Calculated properties

r2SCAN predicts that CrB-type YbSi in Cmcm, orthorhombic has an average interband contribution to Im(ε) in the 800–2500 nm range of 23. r2SCAN predicts that Pd3AuP8 in R-3, rhombohedral has an average interband contribution to Im(ε) in the 800–2500 nm range of 15. r2SCAN predicts that Pd2CuZn5 in I4/mmm, tetragonal has an average interband contribution to Im(ε) in the 800–2500 nm range of 22. r2SCAN predicts that ZrNb3Ga2C2 in P3m1, trigonal has an average interband contribution to Im(ε) in the 800–2500 nm range of 29. r2SCAN+rVV10 predicts that AuGe2Te2 in C2/c, monoclinic has an average interband contribution to Im(ε) in the 800–2500 nm range of 24. r2SCAN predicts that Sr2ZrRh4Sb3 in P-4m2 has an average interband contribution to Im(ε) in the 800–2500 nm range of 24. r2SCAN+rVV10 gives Mg2InBi2 in P21/m, monoclinic an average interband contribution to Im(ε) in the 800–2500 nm range of 21. r2SCAN gives Hf3PdAl3Si2 in P-62m, hexagonal an average interband contribution to Im(ε) in the 800–2500 nm range of 37. r2SCAN gives AgAu4Ga in Imma an average interband contribution to Im(ε) in the 800–2500 nm range of 43. r2SCAN predicts that YAuSi2 in Cmcm, orthorhombic has an average interband contribution to Im(ε) in the 800–2500 nm range of 34. r2SCAN predicts that MgRuSb in Pnma, orthorhombic has an average interband contribution to Im(ε) in the 800–2500 nm range of 21. r2SCAN predicts that YMgAl in P63/mmc, hexagonal has an average interband contribution to Im(ε) in the 800–2500 nm range of 24. r2SCAN predicts that yttrium monosilicide in Pnma, orthorhombic has an average interband contribution to Im(ε) in the 800–2500 nm range of 18. r2SCAN gives Pd6CuGa2 in P42/mnm an average interband contribution to Im(ε) in the 800–2500 nm range of 34. r2SCAN gives Ni4RhPt in P4/mmm, tetragonal an average interband contribution to Im(ε) in the 800–2500 nm range of 46. r2SCAN predicts that La2SiBC in P21/m has an average interband contribution to Im(ε) in the 800–2500 nm range of 19. r2SCAN predicts that MnNiAl2 in P4/mmm has an average interband contribution to Im(ε) in the 800–2500 nm range of 9.8. r2SCAN predicts that W4B3 in C2/m has an average interband contribution to Im(ε) in the 800–2500 nm range of 42. r2SCAN+rVV10 gives Ba3Ag2P4 in C2/m, monoclinic an average interband contribution to Im(ε) in the 800–2500 nm range of 11. r2SCAN gives ScIrGa5 in P4/mmm, tetragonal an average interband contribution to Im(ε) in the 800–2500 nm range of 32. r2SCAN predicts that Y8Ge3Se4S in R-3m, rhombohedral has an average interband contribution to Im(ε) in the 800–2500 nm range of 4.2. r2SCAN predicts that Ho3WB7 in Cmcm has an average interband contribution to Im(ε) in the 800–2500 nm range of 26. r2SCAN gives PdGeTe in Pca21, orthorhombic an average interband contribution to Im(ε) in the 800–2500 nm range of 28. r2SCAN gives Cu2Au2Si in Fmm2, orthorhombic an average interband contribution to Im(ε) in the 800–2500 nm range of 27.